1. arsenopyrite-type RuSbTe: r²SCAN+rVV10 net magnetic moment μ 0.0 μB per atom
2. Tl4Ba3V2O8TeBr2 (P-3m1): r2SCAN net magnetic moment μ 0.0 μB per atom
3. Cs2InBr5 (P4/mmm): r²SCAN+rVV10 net magnetic moment μ 0.0 μB per atom
4. Mg5Ga6SnSe9S6 (P31m): HSE06+D3 net magnetic moment μ 0.0 μB per atom
5. CsGa<sub>2</sub>RuO<sub>6</sub> (No. 63): r²SCAN+rVV10 net magnetic moment μ 0.0 μB per atom
6. NiAs-type BaO: HSE06 net magnetic moment μ 0.0 μB per atom
7. WPtAg (No. 129): PBEsol net magnetic moment μ 0.0 μB per atom
8. Ca<sub>3</sub>GeS<sub>4</sub> (No. 31): HSE06 net magnetic moment μ 0.0 μB per atom
9. Lu<sub>4</sub>NiAu<sub>3</sub>Pb<sub>4</sub> (No. 215): r2SCAN net magnetic moment μ 0.0 μB per atom
10. Mn31SbO32 (Cm): r²SCAN+U (remark: the magnetic order is undecided) net magnetic moment μ 0.1 μB per atom
11. LaWN3 (C2/c): LDA net magnetic moment μ 0.0 μB per atom
12. CsBa<sub>3</sub>Sc<sub>12</sub>Ge<sub>4</sub>N<sub>9</sub> (No. 129): r2SCAN (remark: the magnetic order is undecided) net magnetic moment μ 0.0 μB per atom
13. TiCr<sub>4</sub>As<sub>3</sub>S (No. 12): PBEsol net magnetic moment μ 0.0 μB per atom
14. ZnGe2I6 (Fdd2): r²SCAN+rVV10 net magnetic moment μ 0.0 μB per atom
15. Cu2CdGe3S8 (P-4): r2SCAN net magnetic moment μ 0.0 μB per atom
16. ZnUO<sub>4</sub> (No. 166): PBEsol net magnetic moment μ 0.0 μB per atom
17. Sn<sub>2</sub>ClF<sub>5</sub> (No. 1): optB86b-vdW net magnetic moment μ 0.0 μB per atom
18. LaNi<sub>7</sub>Pt<sub>56</sub> (No. 225): r2SCAN net magnetic moment μ 0.3 μB per atom
19. Pd8InB (P-3m1): PBEsol net magnetic moment μ 0.0 μB per atom
20. B<sub>2</sub>AsP (No. 156): r2SCAN net magnetic moment μ 0.0 μB per atom
21. Ca<sub>2</sub>Ir (No. 225): r²SCAN+rVV10 net magnetic moment μ 0.0 μB per atom
22. monoclinic ZnB2O4 (C2/c): r2SCAN net magnetic moment μ 0.0 μB per atom
23. Mn<sub>2</sub>O<sub>2</sub>(TeO<sub>3</sub>) (No. 2): r²SCAN+U+rVV10 net magnetic moment μ 0.0 μB per atom
24. Zn12PbSn5Si6P24 (C2): r²SCANh net magnetic moment μ 0.0 μB per atom